Simulation summary

formula & symmetry & system & functional & remark & ⁶⁹Ga isotropic hyperfine coupling [MHz] & ⁶⁹Ga anisotropic hyperfine parameter b (A∥ = a + 2b) [MHz] \\
\hline
wurtzite GaN & P63mc & Si on N's site, charge 0, spin 1/2, about C1 symmetry, nucleus: Ga with 4 N at 1.93 to 1.95 Å, 4.94 Å from the atom with the most spin & DD-PBE0 on HSE06 geometries & the isotropic part lacks core polarization & 23.8 & 2.90 \\